amorphous HfO2 and amorphous SiO2 between TiN(001) electrodes with 1.7 more O per nm², added Cl atom (bonded to 2 Hf at 2.35 to 2.51 Å and 1 Ti at 2.69 Å; 2.4 Å into the amorphous HfO2 from the electrode's outer plane) at Cl on O's site (2.4 Å into the amorphous HfO2 from the electrode's outer plane) in a stack by r2SCAN (remark: one small model of the interface; the stack has a lower, rebuilt form; includes a wider rearrangement of the stack) -> q_Bader(Cl) in the ground state -0.70 e, electron gain on the core-hole atom in bands within about 1 eV of the Fermi level 0.03
amorphous oxide of In and Ga in the atomic ratio 1:1, Ga atom (bonded to 6 O; 3.72 Å from the defect) at an O vacancy with one H 3.3 Å away (charge -1; as H on metal; the missing O was bonded to 1 In and 2 Ga; the metals nearest to the vacant site are In at 1.5 Å, Ga at 1.7 Å, Ga at 2.7 Å, Ga at 3.5 Å and In at 3.7 Å) by r2SCAN (remark: such values missed their lab check; a learned potential made the glass; metals trap two of the electrons, and in HSE06 such forms are almost never as stable as charge +1) -> ⁷¹Ga NMR quadrupolar coupling parameter C_Q -17.4 MHz, electric-field-gradient (EFG) asymmetry η 0.58
zinc-blende GaAs (space group F-43m), O on As's site, charge +1, C3v symmetry, local vibrational mode: the highest of 2, 2-fold degenerate by RPBE at r2SCAN's lattice -> harmonic vibrational frequency (64-site supercell, single k-point) 375 1/cm
gas-phase reaction [YMe3]2 → 2 YMe3 by a collision-limit estimate on ωB97M(2)//PBE0-D3(BJ) (remark: not checked against measurements) -> log₁₀ of the upper-bound high-pressure-limit rate coefficient in s⁻¹ at 200 °C -5.2, log₁₀ of the upper-bound high-pressure-limit rate coefficient in s⁻¹ at 300 °C -0.8, log₁₀ of the upper-bound high-pressure-limit rate coefficient in s⁻¹ at 400 °C 2.2
aluminium nitride (space group P63mc), ordered B-for-Al substitution (1 per 8 Al sites), WZ structure, P3m1 Al7BN8 cell, charge state q = 0, tension ∥ [0001], other σ_ij = 0 by PBEsol (remark: the structure may change to another form before the highest stress) -> σ_true (tension, ε = 22.8%) 32.7 GPa
the reaction CH3N(C)CHCNC* → CH3N(C)CHC* + CN* on Co(0001) by r2SCAN+rVV10//rev-vdW-DF2 (remark: not checked against measurements) -> reaction energy at infinite separation of the adsorbed species -0.55 eV
a-Hf2Si2O5N2, reaction Si-N + HCl → Si-Cl + H-N of one molecule with one Si-N bond, at one 1.75 Å bond picked for a low transition state, with the attacked Si bonded to 2 O and 2 N, and the leaving N to 3 Si at angles of 110° and 120° to the bond, with the molecule beside it, before it reacts by r2SCAN+rVV10 (remark: a learned potential made the glass; other bonds change too) -> net atomic charge on the attacked Si (Bader) 3.15 e, QTAIM charge of the leaving N atom -2.30 e, Bader charge on the Cl atom of the molecule -0.60 e, Bader charge q(H) of the transferred atom 0.56 e
cubic diamond (carbon), Al substitutional next to an O substitutional, charge 0, spin 1/2, about Cs symmetry, nucleus: Al with 1 O at 1.71 Å and 3 C at 1.77 to 1.80 Å, part of the defect, 2.66 Å from the atom with the most spin by DD-PBE0 on HSE06 geometries (remark: the isotropic part lacks core polarization) -> isotropic component of the aluminum-27 hyperfine interaction -3.06 MHz, axial part b of the aluminum-27 hyperfine interaction (A∥ = A_iso + 2b) 1.29 MHz
α-cristobalite SiO2(101) with 4.9 single silanols per nm², reaction O-GaMe2* + OH → O-GaMe(CH2)* + H2O (hydrogen abstraction by a radical; following O-H* + GaMe3 → O-GaMe2* + CH4; the grafted Ga is bonded to one O and one OH of the surface), 1.63 nm² cell by r2SCAN+rVV10 (remark: not checked against measurements) -> reaction energy with reactants and products at infinite separation -0.76 eV, energy of the adsorbed products relative to the separated reactants, prior to desorption -1.02 eV, volatile by-product desorption energy 0.27 eV
the reaction N2* → 2 N* on Al/Cu-terminated η2-CuAl(001) (axes b < c < a) by r2SCAN+rVV10//rev-vdW-DF2 (remark: the same calculation in rev-vdW-DF2 missed its lab check) -> energy barrier for the surface reaction from the adsorbed initial state 1.72 eV, transition-state energy referenced to the vapour-phase reactant 1.49 eV
hydroxylated α-Al2O3(0001) (15.3 bridging OH/nm²), surface O atom (bonded to 2 Al, and to Ga of the adsorbate; accepting an H bond from O; level with the adsorbate-free surface's top heavy atom) beside the adsorbed product of the step O-H* + GaEt3 → O-GaEt2* + C2H6, at a coverage of 0.73/nm² by HSE06 ΔSCF on r2SCAN+rVV10 geometries (remark: its lab check passed, but had no case like this; the product may have lower forms) -> XPS chemical shift of O 1s from the substrate component -0.32 eV
amorphous In-Ga-Zn-O (In:Ga:Zn = 4:1:1), In atom (bonded to 5 O; 3.64 Å from the defect) at an O vacancy with one H 2.9 Å away (charge -1; as H on metal; the missing O was bonded to 3 In and 1 Zn; the metals nearest to the vacant site are In at 1.9 Å, In at 2.1 Å, Zn at 2.2 Å, In at 2.2 Å and In at 3.6 Å) by r2SCAN (remark: such values missed their lab check, which had only other elements; a learned potential made the glass; it may ionize in a larger cell; metals trap two of the electrons, and in HSE06 such forms are almost never as stable as charge +1) -> QCC C_Q for In-115 -206 MHz, electric-field-gradient (EFG) asymmetry η 0.67
bare Ru(0001), band of the antisymmetric Ru-N stretch of NH bonded to three Ru (2 modes per cell) at the reacting site after the step NH2* → NH* + H* (earlier: NH2 is adsorbed alone), 1.0 nm² cell by PBEsol (remark: the product may have lower forms) -> mean internuclear distance r of the bonds taking part in the stretch 1.997 Å
an O vacancy near the interface of SiO2 on the polar faces of Al0.25Ga0.75N, 2.7 Å into the amorphous SiO2 from interface 2, the N face, (000-1), of Al0.25Ga0.75N against SiO2, at a site bonded to 2 Si by HSE06 (remark: one site in one model) -> total spin magnetic moment (q = +2) 0.00 μ_B, closest Si–Si distance across the vacancy at charge +2 4.63 Å
wurtzite zinc monoxide, S on the O site, total magnetic moment 0 μB for q = +2 and 1 μB for q = +1 by HISS (remark: one charge is never the lowest (negative U); from an extrapolated curve; such values missed their lab check) -> Franck–Condon shift d_FC in charge state +2, from the geometry of charge state +1 2.29 eV, Franck–Condon shift d_FC in charge state +1, from the geometry of charge state +2 3.24 eV
hafnium zirconate (space group Pc), F on the O site next to Ta on the Hf site, polar orthorhombic phase, Hf and Zr in alternate (001) planes, charge -1, spin 1/2, on the O site with 2 Hf and 2 Zr at a mean 2.19 Å, about C1 symmetry, nucleus: Zr with 6 O at 1.99 to 2.29 Å and 1 F at 2.33 Å, 3.88 Å from the atom with the most spin by HSE06 (remark: not checked against measurements; this charge is never the stable one) -> e²qQ/h (⁹¹Zr) 26.0 MHz, EFG asymmetry (V_xx − V_yy)/V_zz 0.57
gas-phase dissociative electron attachment e⁻ + Si(OMe)3(dmae) → Si(OMe)2(dmae) + OCH3⁻, dmae: 2-dimethylaminoethoxo by PBE0-D3(BJ)//ωB97X-D3(BJ) (remark: not checked against measurements) -> 0 K thermochemical threshold energy 3.44 eV
cubic indium aluminum arsenide (InAl3As4) (space group P-43m), W on the In site, alloy with an ordered atomic arrangement by DD-RSH-CAM -> nearest-neighbour W–As distance, charge state +1 2.47 Å, off-centre displacement of the W atom at charge +1 0.02 Å, nearest-neighbour W–As distance, charge state 0 2.50 Å, off-centre displacement of the W atom at charge 0 0.09 Å, nearest-neighbour W–As distance, charge state -1 2.54 Å, off-centre displacement of the W atom at charge -1 0.00 Å
CH3CH2OH* dissociation to CH2CH2OH* + H* on C6H6/Mo(110) with 1.7 C6H6 species/nm², periodic surface cell of 1.75 square nanometres by RPBE//rev-vdW-DF2 -> E_a,rev (from separately adsorbed products) 1.02 eV
cubic trinickel aluminide (space group Pm-3m), sulfur trapped by the aluminum vacancy by r2SCAN (remark: not checked against measurements; run without spin, though r2SCAN would give the crystal moments) -> common logarithm of the vacancy content per matrix atom that puts half of the S in S–vacancy complexes at 100 °C -43.3, common logarithm of the vacancy content per matrix atom that puts half of the S in S–vacancy complexes at 400 °C -25.2, common logarithm of the vacancy content per matrix atom that puts half of the S in S–vacancy complexes at 800 °C -16.8
monoclinic HfO2 (space group P21/c), Sc on Hf's site next to interstitial Li, charge +1, spin 1/2, about C1 symmetry by r2SCAN on HSE06 geometries -> spin population summed over all Hf atoms -0.04 electrons, spin population summed over all Li atoms 0.00 electrons, spin population summed over all O atoms 1.05 electrons, spin population summed over all Sc atoms -0.01 electrons
amorphous In-Zn oxide (In:Zn = 1:3), In atom (bonded to 6 O; 3.95 Å from the defect) at interstitial H (charge -1; as H on metal; nearest metals Zn at 1.6 Å, Zn at 1.7 Å, Zn at 2.0 Å, Zn at 2.6 Å and Zn at 3.4 Å) by LAK on r2SCAN geometries (remark: such values missed their lab check, which had only other elements; a learned potential made the glass; usually not the lowest form at this charge) -> QCC C_Q for In-115 -162 MHz
bare Pd(111), F atom (bonded to C; one of 6 alike) of intact adsorbed hexafluoroacetylacetone (enol), coverage 0.95 per nm² by r2SCAN on r2SCAN+rVV10 geometries -> ground-state q_Bader(F) -0.67 e, QTAIM charge of F in the presence of the core hole, including the hole's charge 0.04 e, change in adsorbate Bader electron population from the ground state to the core-hole state (overestimates electron transfer) 0.49, peak-to-peak variation of the initial-state fluorine 1s shift among like atoms 0.52 eV
rutile titanium(IV) oxide, Ru on the Ti site, spin magnetic moments of 3 and 2 μB in charge states +1 and 0, respectively, metastable in charge state +1 by DD-r2SCAN (remark: depends on the cell's size; such values missed their lab check) -> spectral width of the emission at T = 0 K (e⁻ capture, initial q = +1) 0.51 eV
amorphous oxide of In and Ga in the atomic ratio 1:5, O atom (bonded to 1 In and 2 Ga; 2.91 Å from the defect) (the lower in coupling of 2 such) at an O vacancy (charge +2; the missing O was bonded to 1 In and 2 Ga; nearest metals In at 1.9 Å, Ga at 2.0 Å, Ga at 2.6 Å, Ga at 2.7 Å and In at 3.3 Å) by HSE06 on r2SCAN geometries (remark: such values missed their lab check; a learned potential made the glass; includes a lasting rearrangement of the glass; the sign means little, as η is near 1) -> ¹⁷O quadrupole coupling C_Q (eQV_zz/h) 4.03 MHz
CH3O* on Co/Si-terminated CoSi2(110), periodic surface cell of 1.21 square nanometres by r2SCAN+rVV10//rev-vdW-DF2 (remark: not checked against measurements; the surface itself rearranges; at best metastable in rev-vdW-DF2; may be far too high, as forms that rebuild the surface were set aside) -> adlayer energy of formation normalized per adsorbate, 13.2 adsorbates per nm², reference gases CH4, H2O and H2 0.92 eV
an In dangling bond (backed by two As and one O) near the interface of Al2O3 on In-terminated InAs(001), 0.5 Å into the InAs from interface 2, the lower cation-terminated (001) face of InAs against Al2O3 by HSE06 (remark: one site in one model) -> total spin magnetic moment (q = +1) 0.00 μ_B, In–O bond length, the shortest bond of the In atom, in charge state +1 2.065 Å, net atomic charge on the In atom from IAO population analysis, charge state +1 0.71 e
amorphous oxide of In and Zn in the atomic ratio 5:1, In atom (bonded to 5 O; to 6 O without the defect; 2.71 Å from the defect) at interstitial H (charge -1; as H on metal; nearest metals In at 1.7 Å, In at 1.8 Å, In at 2.7 Å, Zn at 3.4 Å and Zn at 3.6 Å) by r2SCAN (remark: not checked against measurements; a learned potential made the glass; usually not the lowest form at this charge; without the cell's charged background, about 0.2 eV higher per unit of positive charge; with the core hole its sign may differ) -> initial-state indium 1s core-electron binding energy minus its mean value in the film without defects 0.24 eV, In 1s binding energy shift in the initial-state approximation, relative to the same atom without the defect -0.19 eV
bilayer of GaSe-type GaInS2 (S-Ga-In-S from the bottom) on PtSe2 midway between AbC AccA and AbC BaaB stacking, site letters run upward, cations lowercase and anions uppercase, layers constrained to equal in-plane lattice constants by HSE06-D3(BJ) on r2SCAN+rVV10 geometries (remark: not checked against measurements; sensitive to the layer spacing, which this method didn't relax) -> energy relative to AbC AccA stacking 29.49 meV per unit cell
h-boron nitride (space group P63/mmc), Mg on the B site next to H in an interstitial position, at the measured lattice, charge +1, spin 1/2, about C1 symmetry, nucleus: Mg with 4 N at 1.96 to 2.12 Å and 1 H at 2.12 Å, part of the defect, 2.0 Å from the atom with the most spin by r2SCAN on HSE06 geometries -> C_Q(²⁵Mg) -11.3 MHz, spin-up minus spin-down electron count in the atom's Voronoi cell 0.001 electrons
gaseous RhH(CH2CHCH2)(GeH3)(CO) by ωB97X-D3(BJ) -> molecular dipole moment 2.04 D
amorphous In-Ga-Zn-O (In:Ga:Zn = 1:1:2), Ga atom (with a share of the trapped electrons; neighbours O at 1.87, 1.90 and 1.90 Å; nearest metal Zn at 2.42 Å; 1.63 Å from the defect) at an O vacancy with one H 3.4 Å away (charge -1; as H on metal; the missing O was bonded to 1 Ga and 3 Zn; the metals nearest to the vacant site are Zn at 1.5 Å, Ga at 1.6 Å, Zn at 2.8 Å, Zn at 3.3 Å and Zn at 3.4 Å) by r2SCAN (remark: a learned potential made the glass; metals trap two of the electrons, and in HSE06 such forms are almost never as stable as charge +1) -> s-electron gain inside the atomic sphere vs. the same atom with no defect 0.10